First-principles data

Within optB88-vdW//rev-vdW-DF2, the reaction MoOCl4(g) + CO(g) → Mo(s) + CO2(g) + 2 Cl2(g) (remark: this method missed its lab check, putting depositions too far uphill) is found to have an electronic energy change of the reaction, ΔE of 3.74 eV, a reaction free energy ΔG(T = 200 °C, p$_i$ = 1 bar for each gas) of 3.27 eV, a reaction free energy ΔG(T = 300 °C, p$_i$ = 1 bar for each gas) of 3.17 eV and a reaction free energy ΔG(T = 400 °C, p$_i$ = 1 bar for each gas) of 3.07 eV.